formula, system, method, remark, segregation energy from the same sort of site in bulk NiAl (negative if bound) (most stable site) [eV]
Zn substituting for Ni at the Σ3 (112)[1-10] symmetric tilt grain boundary in CsCl-type NiAl, 1.24 solute atoms per nm², RPBE, not checked against measurements, -0.32